Computed values

Formula; Symmetry; System; Functional; Remark; Result
Ga₄BP₅; R3m; -; DFT-r2SCAN; -; "lattice parameter a 3.737 angstrom; lattice parameter c 46.00 angstrom"
monoclinic AlNbO₄; C2/m; (001) face, 12.3 Å film; HSE06@PBE; -; calculated bandgap energy 5.3 eV
Ca₂Ni; Pnma; (010) face, 9.9 Å film; DFT-PBEsol; -; vacuum work function 3.0 eV
Zr₃S₃Se₂Te; P3m1; P-for-Se substitution (P_{Se}) (site 2 of 2), 7.14% P; rVV10; -; density of states within about 0.4 eV of the Fermi energy 0.256 states/eV per atom
Mg₈CuAuO₁₀; P4/m; -; DFT-PBEsol; doubtful: the cell and its end members may not have kept one structure; excess enthalpy over a mechanical mixture of I4/m Mg₄CuO₅ and I4/m Mg₄AuO₅ 8.775 meV atom⁻¹
Hf6In2S; Fm-3m; (111) surface, 5.3 Å film; r2SCAN+D3(BJ); -; vacuum work function 4.2 eV
RhCo₂; Fd-3m; neutral Rh vacancy (V_{Rh}), 24-atom cell, Co-rich; DFT-PBEsol; -; ΔEf 2.8 eV
Cu₃In; I4/mmm; -; BEEF-vdW; -; density of states within about 0.2 eV of the Fermi energy 0.267 states/eV per atom
Sr₂La₂CoTe₂O₁₂; R-3; -; PBEsol+DMFT; -; calculated bandgap energy 3.1 eV
SrCaSCl₂; P2/m; -; rVV10; -; mean atomic volume 28 Å3/atom
WPt2; Cmcm; (001) surface, 4.5 Å film; PET-OMat-S (machine-learned potential); -; surface energy γ 1.8 J m-2
Pt₄PdCu₄; I4/mmm; (100) face, 8.0 Å film; DFT-HSE06; -; density of states within about 0.2 eV of the Fermi energy 0.400 states/eV per atom
In₂GaAlSb₄; Pm; neutral Al vacancy (V_{Al}) (site 1 of 2), 32-atom cell; DFT-r2SCAN; -; "mean outward NN displacement Δr around the defect -0.186 angstrom; largest displacement of a host atom 0.528 angstrom"
Mo₂Co₂IrSi₄; Cm; -; DFT (LDA); -; density of states within about 0.4 eV of the Fermi energy 0.600 states/eV per atom
Ti₃Se₂; I4/mmm; 2D slab, 2 layers; mBEEF; -; calculated bandgap energy 0.0 eV
TaNbMo₅P₇; P3m1; neutral Mo vacancy (V_{Mo}) (site 2 of 5), 42-atom cell, from the pure elements; DFT-PBEsol; -; ΔEf 2.9 eV